Calculated properties

r2SCAN with HSE06 band edges run on BaY2O4 [Pnma], interstitial Y finished: number of unpaired electrons (q = +3) = 0.00, number of unpaired electrons (q = +2) = 1, number of unpaired electrons (q = +1) = 0.00
r2SCAN with HSE06 band edges run on SrZn2As2 [P-3m1], Zn_i center finished: number of unpaired electrons (q = +2) = 0.00, number of unpaired electrons (q = +1) = 1, number of unpaired electrons (q = 0) = 0.00
r2SCAN with HSE06 band edges run on Ca4Ta2O9 [P21/c], Vac_O center, atomic position 4e: 0.2, 0.7, 0.63 finished: number of unpaired electrons (q = +2) = 0.00, number of unpaired electrons (q = +1) = 1, number of unpaired electrons (q = 0) = 0.00, number of unpaired electrons (q = -1) = 1
r2SCAN+rVV10 with HSE06 band edges run on Cd3Te2Se [Cc], Se_Cd center, Wyckoff position 4a (0.0, 0.24, 0.52) (remark: further charges may be stable) finished: number of unpaired electrons (q = +2) = 0.00, number of unpaired electrons (q = +1) = 1, number of unpaired electrons (q = 0) = 0.00, number of unpaired electrons (q = -2) = 0.00
r2SCAN with HSE06 band edges run on Nb2Pd3Se8 [Pbam], Vac_Nb center finished: number of unpaired electrons (q = +1) = 0.00, number of unpaired electrons (q = 0) = 1, number of unpaired electrons (q = -1) = 0.00
r2SCAN with HSE06 band edges run on 2H-BaNiO3 [P63/mmc], Ni_i center finished: number of unpaired electrons (q = +2) = 2, number of unpaired electrons (q = +1) = 1, number of unpaired electrons (q = 0) = 0.00, number of unpaired electrons (q = -1) = 1, number of unpaired electrons (q = -2) = 4
r2SCAN with HSE06 band edges run on TiSnO4 [Cm], Fe_Sn center, Wyckoff position 2a (0.68, 0, 0.65) (remark: further charges may be stable) finished: number of unpaired electrons (q = +1) = 3, number of unpaired electrons (q = 0) = 4, number of unpaired electrons (q = -1) = 5, number of unpaired electrons (q = -2) = 4
r2SCAN with HSE06 band edges run on stannite Cu2ZnSnS4, Sb_Sn center finished: number of unpaired electrons (q = +1) = 0.00, number of unpaired electrons (q = 0) = 1, number of unpaired electrons (q = -1) = 0.00